{"formula": "SrB2S4", "sg": "Cccm", "case": "at 600 K", "xc": "r²SCAN", "κL [W m⁻¹ K⁻¹]": 4.4, "κL (isotopically pure) [W m⁻¹ K⁻¹]": 4.5, "phonon thermal conductivity for a grain size of 100 nm [W m⁻¹ K⁻¹]": 3.6, "phononic thermal diffusivity [mm²/s]": 2.2, "CV [MJ/(m³ K)]": 1.96, "specific-heat-weighted anharmonic phonon linewidth in percent of frequency": 2.8}
{"formula": "Ba2CaCuMn2F14", "sg": "C2/c", "xc": "r²SCAN+U", "remark": "without LO-TO splitting", "highest optical phonon frequency at Γ [1/cm]": 619}